DFT results

r2SCAN+rVV10 gives the reaction ZnEt2 → C4H9Zn* + H* (by C-H scission, on the surface's metal atoms; ZnEt2 = diethylzinc) on TiN(100) (clean surface) (lateral cell area: 1.16 nm²) a net Bader charge of the reacting Ti atom at the TS of 1.90 e, a net Bader charge of the reacting C atom at the TS of -0.61 e and a net Bader charge of the reacting H atom at the TS of -0.27 e.